* intermetallic BaTiPt (space group P4/nmm, No. 129), Ag<sub>Pt</sub> defect, 1 of 8 replaced: LDA (remark: doubtful: it includes the strain energy of another functional's geometry) substitution energy 2.3 eV
* Hg<sub>5</sub>SeTe<sub>4</sub> (space group I-4, No. 82), Au<sub>Hg</sub> defect (next to 4 Te), 1 of 15 replaced: optB88-vdW (remark: doubtful: it includes the strain energy of another functional's geometry) substitution energy 0.7 eV
* PtPd<sub>4</sub>InGe (platinum palladium indium germanide) (space group P4/mmm, No. 123), Al<sub>Pt</sub> defect, 1 of 4 replaced: PET-OMat-S (machine-learned potential) substitution energy -0.5 eV
* Ba<sub>2</sub>LaTaO<sub>6</sub> (barium lanthanum tantalum oxide) (space group R-3, No. 148), Zr<sub>La</sub> defect, 1 of 4 replaced: r²SCAN+rVV10 (remark: doubtful: it includes the strain energy of another functional's geometry) substitution energy 0.8 eV
* In<sub>2</sub>MnTeO<sub>8</sub> (space group Cmmm, No. 65), Pb<sub>In</sub> defect, 1 of 4 replaced: HSE06 (remark: doubtful: it includes the strain energy of another functional's geometry) substitution energy 2.6 eV
* BaFeAl3 (space group Pm-3m), Os substituting for Fe, 1 in 7: PET-OMat-S (machine-learned potential) substitution energy -0.8 eV
* intermetallic CoNi<sub>2</sub>Al<sub>4</sub> (space group R-3m, No. 166), Cu<sub>Ni</sub> defect, 1 of 8 replaced: r2SCAN substitution energy 1.0 eV
* CdHg<sub>4</sub>Te<sub>5</sub> (cadmium mercury telluride) (space group Cm, No. 8), In<sub>Hg</sub> defect (site 2 of 2), 1 of 12 replaced: PBEsol (remark: doubtful) substitution energy 0.1 eV
* intermetallic Ir<sub>2</sub>AuZn<sub>4</sub> (space group Cmmm, No. 65), Ga<sub>Zn</sub> defect (11-fold site), 1 of 16 replaced: PBEsol substitution energy -0.5 eV
* Ga<sub>3</sub>AlSb<sub>4</sub> (gallium aluminum antimonide) (space group Amm2, No. 38), As<sub>Sb</sub> defect (next to 4 Ga), 1 of 16 replaced: SevenNet-0 (machine-learned potential) substitution energy -0.3 eV
* CaGe<sub>2</sub>O<sub>5</sub> (space group P-1, No. 2), C<sub>O</sub> defect (site 1 of 5), 1 of 20 replaced: r2SCAN substitution energy 7.5 eV
* CdZnGe2As4 (space group I-4), Si substituting for Ge (site 2 of 2), 1 in 8: LDA (remark: doubtful: it includes the strain energy of another functional's geometry) substitution energy -0.2 eV